First-principles data

| compound | system | functional | remark | result |
|---|---|---|---|---|
| θ-TaN(0001), with a full layer of NH in the places of the next N | Mo atom (in ClMoO2; bonded to 2 O and Cl, and to N of the surface) of the adsorbed product of the step N-H* + MoO2Cl2 → N-MoO2Cl* + HCl, θ = 1.12 nm⁻² | r²SCAN+rVV10 | an idealized termination; the program warned about the relaxation's electronic state; the product may have lower forms | d_Mo-O 1.71 Å; d_Mo-Cl 2.32 Å; bond length between adsorbate Mo and surface N 1.87 Å; height above the topmost non-hydrogen atom of the adsorbate-free surface 1.9 Å |
| clean TiN(100) surface | Mo atom (bonded to O and 4 Cl, and to N of the surface) of intact adsorbed MoOCl4, θ = 0.86 nm⁻² | r²SCAN+rVV10 | partly dissociated, with a bond stretched by over 18%; may be in another magnetic state | d_Mo-O 2.00 Å; min. Mo-Cl bond distance 2.33 Å; longest Mo–Cl bond length 2.50 Å; bond length between adsorbate Mo and surface N 2.21 Å; height above the topmost non-hydrogen atom of the adsorbate-free surface 2.2 Å |